Calculated properties

reaction TaH3Cp2(g) + 4 SiHCl3(g) + 13/6 H2(g) → TaSi2(s) + 10/3 CH3CCH(g) + 2 SiCl2(g) + 8 HCl(g) | CCSD(T) with measured sublimation enthalpies and rev-vdW-DF2's formation energy of the solid | ΔH(298 K) of reaction 12.42 eV